hexagonal Ca7La in P-6m2, #187 (-3% biaxial strain in the (0001) plane) was studied in WC, where its density of states within about 0.2 eV of the Fermi energy equals 1.508 states/eV per atom, its strain energy per atom equals 12.95 meV per atom and its ⟨σ∥⟩ (tension positive) equals -1.888 GPa.
Within AM05, trigonal Ti3Mo2Cu5 in P3m1, #156 (at 10 GPa) (remark: doubtful: the average over energy may be far from the value at the Fermi level itself, and can even change the other way) is found to have a density of states within about 0.2 eV of the Fermi energy of 0.921 states/eV per atom.
Within DFT (PBEsol), cubic MgNi2Sn in Fm-3m, #225 is found to have a density of states within about 0.2 eV of the Fermi energy of 0.495 states/eV per atom, an avg. Fermi velocity vF of 6.522 10⁵ m/s, a GH of 53.80 GPa, a modulus of elasticity (Hill average) of 141.8 GPa, a c11 of 163.6 GPa and a c12 of 113.0 GPa.
trigonal TaCrAlC in P-3m1, #164 (at 5 GPa) was studied in DFT (PBEsol), where its density of states within about 0.2 eV of the Fermi energy equals 0.440 states/eV per atom.
MnHfSi in P63/mmc (on the lattice of BeHfSi) was studied in r2SCAN+rVV10, where its density of states within about 0.2 eV of the Fermi energy equals 0.696 states/eV per atom, its spin polarization near the Fermi level equals -2.06 % and its largest single-site spin moment (m_max) equals 1.763 μ_B.
Within DFT (PBEsol), trigonal ordered Si0.5Ge0.25Sn0.25 in P3m1, #156 is found to have a density of states within about 0.2 eV of the Fermi energy of 0.120 states/eV per atom.
tetragonal FePdNiPt in P4/mmm, #123 (+2.4% biaxial strain in the (001) plane) was studied in DFT (r2SCAN), where its density of states within about 0.2 eV of the Fermi energy equals 0.592 states/eV per atom, its spin polarization near the Fermi level equals -47.29 % and its largest single-site spin moment (m_max) equals 3.339 μ_B.
Within RPBE, orthorhombic CoNiSi2 in Pmc21, #26 (+3% biaxial strain in the (010) plane) is found to have a density of states within about 0.2 eV of the Fermi energy of 0.360 states/eV per atom.
cubic PbGe in F-43m, #216 was studied in DFT (PBEsol), where its density of states within about 0.2 eV of the Fermi energy equals 0.165 states/eV per atom, its avg. Fermi velocity vF equals 8.226 10⁵ m/s and its energy relative to the I-4m2 phase equals 7.05 meV per atom.
Within DFT (r2SCAN), D022-TiGa3 in I4/mmm, #139 (-3% uniaxial strain along [110]) is found to have a density of states within about 0.2 eV of the Fermi energy of 0.305 states/eV per atom, an avg. Fermi velocity vF of 6.451 10⁵ m/s, a strain energy per atom of 12.70 meV per atom and a σ (uniaxial, tension positive) of -9.087 GPa.
Within optB88-vdW, Ta2NbMoC4 in R3m is found to have a density of states within about 0.2 eV of the Fermi energy of 0.400 states/eV per atom.
Within DFT (r2SCAN), B11 TiCu is found to have a density of states within about 0.2 eV of the Fermi energy of 0.582 states/eV per atom and an avg. Fermi velocity vF of 3.892 10⁵ m/s.
nickeline (NiAs) in P63/mmc, #194 was studied in DFT (PBEsol), where its density of states within about 0.2 eV of the Fermi energy equals 0.562 states/eV per atom and its melting point equals 1156 K. Measurements on NiAs (P63/mmc) find a melting point of 967 °C (hexagonal).
Within DFT (LDA), PbSi2C2Sn in P3m1 is found to have a density of states within about 0.2 eV of the Fermi energy of 0.296 states/eV per atom.
Within vdW-DF2, hexagonal BaAlGe in P-6m2, #187 is found to have a density of states within about 0.2 eV of the Fermi energy of 0.570 states/eV per atom and an avg. Fermi velocity vF of 4.785 10⁵ m/s.
A 2D sheet of NbTe2 was studied in DFT (PBEsol), where its density of states within about 0.2 eV of the Fermi energy equals 1.141 states/eV per atom and its average two-dimensional elastic modulus E2D equals 40.55 N/m.
Within DFT (LDA), rhombohedral ZrMoSi2 in R-3m, #166 is found to have a density of states within about 0.2 eV of the Fermi energy of 0.636 states/eV per atom and an avg. Fermi velocity vF of 3.382 10⁵ m/s.
Fe2Pt3Ni3 in P4mm (+2% uniaxial strain along [001]) was studied in DFT (PBE), where its density of states within about 0.2 eV of the Fermi energy equals 0.875 states/eV per atom, its spin polarization near the Fermi level equals -60.17 % and its largest single-site spin moment (m_max) equals 3.035 μ_B.
Within DFT (PBE), hexagonal Ru3Ir in P-6m2, #187 is found to have a density of states within about 0.2 eV of the Fermi energy of 0.799 states/eV per atom and an avg. Fermi velocity vF of 5.827 10⁵ m/s.
AuCuSn2 in Pnnm was studied in DFT (LDA), where its density of states within about 0.2 eV of the Fermi energy equals 0.337 states/eV per atom.
Within DFT (PBE), hexagonal PdRuSi in P-62m, #189 (+2% biaxial strain in the (0001) plane, other dimensions held) is found to have a density of states within about 0.2 eV of the Fermi energy of 0.999 states/eV per atom, a spin polarization near the Fermi level of -2.70 % and a largest single-site spin moment (m_max) of 0.073 μ_B.
Within DFT (PBE), Ag6InSn in P4/mmm (remark: doubtful) is found to have a density of states within about 0.2 eV of the Fermi energy of 0.345 states/eV per atom.
orthorhombic ZrMoP2 in Imm2, #44 (+1.5% uniaxial strain along [001]) was studied in PBE+rVV10L, where its density of states within about 0.2 eV of the Fermi energy equals 0.298 states/eV per atom, its strain energy per atom equals 1.995 meV per atom and its σ (uniaxial, tension positive) equals 2.616 GPa.
tetragonal LuNi2B2C in I4/mmm, #139 was studied in DFT (PBE), where its density of states within about 0.2 eV of the Fermi energy equals 0.507 states/eV per atom.